Computed values

Hg2Zn4SeTe5 in P3m1 by r²SCAN (remark: doubtful: the gap is so narrow that the bands may be inverted) -> hole effective mass (harmonic mean over directions) 0.170 m0
NaK3Cs2H4Br2 in Amm2 by WC (remark: doubtful) -> hole effective mass (harmonic mean over directions) 2.316 m0